tetragonal Ba4Mg3Zn (No. 123) by LDA -> lowest optical phonon at the zone centre (negative if imaginary) 40.10 cm⁻¹